Computed values

[rev-vdW-DF2] amorphous SiO2 with 4.1 OH/nm², band of the Si-O stretch of OH bonded to Si (mixed with the Si-O stretch of O bonded to Ru and Si; the highest in wavenumber of 3 such; one mode per cell) at the reacting site after the step O-H* + O-Ru(C5H5)* → (O)2Ru* + CpH (earlier: RuCp2 binds at O-H and loses Cp as CpH), 1.5 nm² surface cell (remark: such values missed their lab check in r2SCAN+rVV10; one small patch, and a learned potential made the glass; the product may have lower forms): harmonic frequency = 997 cm^-1
[LAK on r²SCAN geometries] amorphous In-Ga oxide (In:Ga = 1:2), In atom (bonded to 5 O and 1 H; to 6 O without the defect; 2.32 Å from the defect) at an O vacancy holding one H (charge +1; as H on metal; the missing O was bonded to 2 In and 1 Ga; nearest metals Ga at 1.7 Å, In at 2.1 Å, In at 2.3 Å, Ga at 3.4 Å and Ga at 3.5 Å) (remark: such values missed their lab check, which had only other elements; a learned potential made the glass): ¹¹⁵In quadrupolar coupling constant C_Q = 322 MHz
[rev-vdW-DF2] reaction Co(acac)2* → Co(acac)* + acac* on Co/Si-terminated CoSi(100) precovered with 3.8 I per nm², 1.56 nm² cell, acac: acetylacetonate (remark: this method missed its lab check on clean surfaces' barriers; a pose with a barely broken bond is lower; an adsorbed state may be short-lived; the surface itself rearranges; the search may have missed a lower arrangement of the layer; a lower path may have been missed; only an estimate, as no saddle converged): activation barrier relative to the adsorbed reactant = 0.44 eV
[r²SCAN+rVV10] 2L WSSe (SeWS–SWSe, AbA BcB stacking), out-of-plane pressure of 8 GPa, stacking labeled bottom to top, anions in uppercase (remark: not checked against measurements): valence-band maximum (VBM) at Γ vs. vacuum above the slab = -4.374 eV, contribution of layer 1 from the bottom to the valence band maximum = 45 %, contribution of layer 2 from the bottom to the valence band maximum = 55 %, CB edge position (K point) vs. top vacuum level = -3.719 eV, CBM weight on layer 1 from the bottom = 100 %, CBM weight on layer 2 from the bottom = 0.00 %
[PBEsol ΔSCF on r²SCAN+rVV10 geometries] hydroxylated monoclinic HfO2(-111) surface (2.3 terminal OH/nm², 2.3 bridging OH/nm²), C atom (in C6H6N; bonded to H and 2 C; one of 5 alike) of the adsorbed product of the step OH* + aniline → NHPh* + H2O, areal coverage of 0.76 per square nanometer (remark: not checked against measurements; the product may have lower forms): core-level C 1s binding-energy shift (relative to C bonded to H and 2 C in gaseous aniline, C-C 1.39 to 1.40 Å) = -0.66 eV
[HSE06+D3(BJ)] O vacancy with added H near the interface of amorphous Al2O3 on SnO(001), d_int = 1.1 Å (in a-Al2O3, from interface #1) (remark: one site in one model; a nearby site is lower; a lower state of another sort isn't counted; not checked against measurements): H binding energy at fixed charge state q = +1 (free-atom reference, positive = bound) = 4.02 eV, E_bind(H) (relative to the isolated atom, εF at the VBM of SnO, positive if exothermic) = 3.31 eV, binding energy relative to an isolated H atom with the Fermi level at midgap of SnO (positive = bound) = 3.19 eV, energy gain on capture of a neutral H atom from vacuum (Fermi level at the SnO conduction-band minimum, positive if exothermic) = 3.07 eV
[G0W0@ωB97X-D3(BJ)//ωB97X-D3(BJ)] gaseous TeO(OH)2, name: dihydroxooxotellurium (remark: not checked against measurements): IE of occupied level 8, numbered from the top with degenerate levels merged = 16.4 eV, IE of occupied level 9, numbered from the top with degenerate levels merged = 17.7 eV, IE of occupied level 10, numbered from the top with degenerate levels merged = 20.9 eV, IE of occupied level 11, numbered from the top with degenerate levels merged = 28.7 eV, IE of occupied level 12, numbered from the top with degenerate levels merged = 31.5 eV, IE of occupied level 13, numbered from the top with degenerate levels merged = 32.2 eV
[HSE06 hybrid DFT] wurtzite zinc oxide in P63mc, No. 186, Li–N complex (LiZn–NO), charge -1, spin 1/2, about C3v symmetry, nucleus: Li with 3 O at 1.92 Å and 1 N at 2.32 Å, part of the defect, 2.32 Å from the atom with the most spin: ⁷Li A-tensor eigenvalue with the smallest absolute value = 4.38 MHz, ⁷Li A-tensor eigenvalue with the second-largest absolute value = 4.38 MHz, ⁷Li A-tensor eigenvalue with the largest absolute value = 14.7 MHz
[rev-vdW-DF2] reaction Co(iPr-amd)2(g) + 8 O3(g) → Co(s) + 12 CO2(g) + 4 HCN(g) + 15 H2(g), iPr-amd: N,N'-diisopropylacetamidinate (remark: this method missed its lab check, putting depositions too far uphill): ΔE_elec of reaction = -47.33 eV, Gibbs free energy of reaction at 200 °C and 1 bar partial pressure of each gas = -64.19 eV, Gibbs free energy of reaction at 300 °C and 1 bar partial pressure of each gas = -67.09 eV, Gibbs free energy of reaction at 400 °C and 1 bar partial pressure of each gas = -70.01 eV
[harmonic transition-state theory on optB88-vdW//rev-vdW-DF2] decomposition of surface-bound RuOF4 to surface-bound RuF4 and O on Ru(0001) with 11.8 coadsorbed H atoms per nm², supercell area of 1.02 nm² (remark: the same calculation in rev-vdW-DF2 missed its lab check on clean surfaces' barriers; may be too fast, as any rise to the separated fragments isn't counted): log₁₀ of the forward rate constant kf (s⁻¹) at 200 °C = 9.8, log₁₀ of the forward rate constant kf (s⁻¹) at 300 °C = 10.4, log₁₀ of the forward rate constant kf (s⁻¹) at 400 °C = 10.9, log10(reaction probability per collision from the gas) at 300 °C, site blocking by the layer ignored = 0.0
[LAK] Al on N's site in a stack of amorphous Ta2O5 between TiN(001) electrodes with 5.2 more O per nm², 1.5 Å from the electrode's outer plane at interface 1, at a site bonded to 5 Ti, 8.6×10¹³ per cm² (remark: one site in one model; the defect moves or rebonds away from this site): Q_Bader(Al) = 1.62 e
[harmonic transition-state theory on RPBE//rev-vdW-DF2] the reaction CH3CH2I* → CH2CH2I* + H* on Rh(111) precovered with 3.0 CH2CHCH2 per nm², 1.01 nm² cell (remark: the layer rearranges into a higher form than its reference, and a lower one may exist; an adsorbed state may be short-lived): log10 of the reverse rate coefficient in s⁻¹ per surface site at 300 °C, for unit coverages of the reacting species = 8.0
[r²SCAN on HSE06 geometries] wurtzite aluminum nitride, substitutional Cr on the Al site (CrAl), charge -2, spin 5/2, about C3v symmetry, nucleus: Al with 4 N at 1.82 to 1.91 Å, 3.16 Å from the atom with the most spin, mean of 3 alike: ²⁷Al nuclear quadrupole coupling constant (NQCC) = -5.50 MHz, atomic spin population (Voronoi partitioning) = 0.012 electrons
[DFT (PBEsol)] polar orthorhombic (Pca21) ZrO2 with Zn on 3.12% of the cation sites and W on 3.12% of the cation sites, stress-free, one quasi-random Zr30ZnWO64 cell, uniform polarization reversal with the polar and spacer layers swapping roles (remark: not checked against measurements; another path to the same state is lower): ferroelectric switching energy barrier = 85.8 meV per formula unit
[DD-PBE0] O2 molecule at an interstitial site in amorphous InGaZnO with an In:Ga:Zn ratio of 1:1:2, at a site beside a void where it rests at charge 0 as a triplet O2 molecule, with O bonded to Zn at 2.38 Å, Zn at 2.41 Å, and O bonded to no metal (remark: a learned potential made the glass; not checked against measurements, and a related check on crystals missed; one site in one model): effective electron–electron correlation energy U = -0.11 eV
[transition-state theory on HSE06-D3(BJ)//r²SCAN+rVV10] strained H/GaN(0001) (ε∥ = −3.0%, H-covered away from the active site), reaction NH3(g) + CH3* → NH2* + CH4(g) (exchange with a surface group; the molecule's H atom bonds to the surface group's C atom, and the rest of the molecule stays on the surface) at a surface Ga atom, θ(H) = 3/4, H adsorbed on a neighbouring Ga atom, in-plane cell area 0.99 nm² (remark: not checked against measurements): log rate (base 10, s⁻¹ per free site) with the gas at 1 Torr as the initial state, at 700 °C = 3.8, log rate (base 10, s⁻¹ per free site) with the gas at 1 Torr as the initial state, at 900 °C = 3.5, log rate (base 10, s⁻¹ per free site) with the gas at 1 Torr as the initial state, at 1100 °C = 3.4, log10 of the rate constant in s⁻¹ from the adsorbed state at 700 °C = 5.5, log10 of the rate constant in s⁻¹ from the adsorbed state at 900 °C = 6.8, log10 of the rate constant in s⁻¹ from the adsorbed state at 1100 °C = 7.8